First-principles data

LaLuMg₂ in Fm3̄m was studied in r²SCAN, where its volume equals 28.5 Å3/atom.
Within r2SCAN+U+rVV10, AgF₂MnO₄Sb in P2₁/c (remark: the magnetic order is undecided) is found to have a largest atomic magnetic moment of 2.52 Bohr magnetons, a Js of 0.34 T and a ferromagnetic stabilization energy relative to the lowest competing magnetic order of -1 meV per magnetic atom.
CuFeSTe in P3m1 was studied in r²SCAN, where its energy gain of noncollinear order at fixed geometry equals 0.0 meV per magnetic atom, its noncoplanar energy gain ΔE vs. the lowest collinear or coplanar spin arrangement equals 0.0 meV per magnetic atom, its energy gain ΔE of the lowest spin order identified, collinear or noncollinear, vs. the candidate's own order equals 0.0 meV per magnetic atom, its net moment per magnetic atom from an unconstrained noncollinear calculation equals 0.00 Bohr magnetons, its magnetisation μ₀M with spins free to rotate equals 0.00 T and its stabilisation of the most favourable collinear or non-collinear magnetic structure with respect to FM equals 155 meV per magnetic atom.
CCrFe₂Nb₃ in Fd3̄m (double counting: fixed, bands: pbesol, kelvin: 600) was studied in PBEsol+DMFT at 600 K with a fixed double counting, where its magnetic-ion contribution to the states at the poorer edge of the DMFT gap (0 if there is no gap or a wide band sets it) equals 0.00 %.